Computed values

Formula  Space group  System  Functional  Remark  Result
gallium antimonide  -  Bi replacing Ga (Bi_Ga)  r2SCAN+rVV10  -  number of unpaired spins in charge state +2 0.0; number of unpaired spins in charge state +1 1; number of unpaired spins in charge state 0 0.0; μ_Bi in the PAW sphere at defect charge state q = +1 0.00 Bohr magnetons
cubic Sc2O3  Ia-3  Be on Sc's site, on the 24d site with 6 O neighbours at a mean 2.12 Å  r2SCAN meta-GGA  -  number of unpaired spins in charge state +3 0.0; number of unpaired spins in charge state +2 1; number of unpaired spins in charge state +1 0.0; number of unpaired spins in charge state 0 1; number of unpaired spins in charge state -1 0.0; μ_Be in the PAW sphere at defect charge state q = +2 0.00 Bohr magnetons
InAl7N8  Cm  Pt on In's site, an ordered alloy  r2SCAN meta-GGA  the spin is unsure  number of unpaired spins in charge state +3 0.0; number of unpaired spins in charge state +2 1; number of unpaired spins in charge state 0 3; number of unpaired spins in charge state -1 2; number of unpaired spins in charge state -2 1; number of unpaired spins in charge state -3 0.0
cubic Al3 In1 P4  P-43m  Sb replacing P (Sb_P), chemically ordered alloy  r2SCAN meta-GGA  -  number of unpaired spins in charge state +1 1; number of unpaired spins in charge state 0 0.0; μ_Sb in the PAW sphere at defect charge state q = +1 0.18 Bohr magnetons
YAl3N4  Cm  Be on Y's site, an ordered alloy  r2SCAN meta-GGA  -  number of unpaired spins in charge state +1 0.0; number of unpaired spins in charge state 0 1; number of unpaired spins in charge state -1 0.0; μ_Be in the PAW sphere at defect charge state q = 0 -0.01 Bohr magnetons
cubic Mg1 Se8 Zn7  F-43m  Ni replacing Mg (Ni_Mg), chemically ordered alloy  r2SCAN meta-GGA  -  number of unpaired spins in charge state +1 3; number of unpaired spins in charge state 0 2; number of unpaired spins in charge state -1 1; μ_Ni in the PAW sphere at defect charge state q = +1 1.47 Bohr magnetons; μ_Ni in the PAW sphere at defect charge state q = 0 1.44 Bohr magnetons; μ_Ni in the PAW sphere at defect charge state q = -1 0.90 Bohr magnetons
zinc-blende ZnS  -  Fe interstitial (Fe_i)  r2SCAN meta-GGA  a lower state may be missing  number of unpaired spins in charge state +3 5; number of unpaired spins in charge state +2 4; number of unpaired spins in charge state +1 3; number of unpaired spins in charge state 0 2; μ_Fe in the PAW sphere at defect charge state q = +3 3.58 Bohr magnetons; μ_Fe in the PAW sphere at defect charge state q = +2 3.28 Bohr magnetons
indium antimonide  -  Mn interstitial (Mn_i)  r2SCAN+rVV10  a lower state may be missing  number of unpaired spins in charge state +2 5; μ_Mn in the PAW sphere at defect charge state q = +2 4.26 Bohr magnetons
rhombohedral barium titanate  R3m  Sb replacing Ti (Sb_Ti)  r2SCAN meta-GGA  -  number of unpaired spins in charge state +1 0.0; number of unpaired spins in charge state 0 1
tetragonal Al1 In1 P2  P-4m2  Si replacing Al (Si_Al)  r2SCAN meta-GGA  -  number of unpaired spins in charge state +1 0.0; number of unpaired spins in charge state 0 1
cubic Al8 As7 Sb1  F-43m  vanadium replacing Al, ordered alloy, 16e, local environment 3As+1Sb, average bond 2.49 Å  r2SCAN meta-GGA  -  number of unpaired spins in charge state +1 1; number of unpaired spins in charge state 0 2; μ_V in the PAW sphere at defect charge state q = +1 1.38 Bohr magnetons; μ_V in the PAW sphere at defect charge state q = 0 1.99 Bohr magnetons
magnesium aluminate spinel  -  Si replacing O (Si_O)  r2SCAN meta-GGA  the spin is unsure  number of unpaired spins in charge state +5 1; number of unpaired spins in charge state +4 0.0; number of unpaired spins in charge state +2 0.0; number of unpaired spins in charge state +1 3; number of unpaired spins in charge state 0 2; number of unpaired spins in charge state -1 1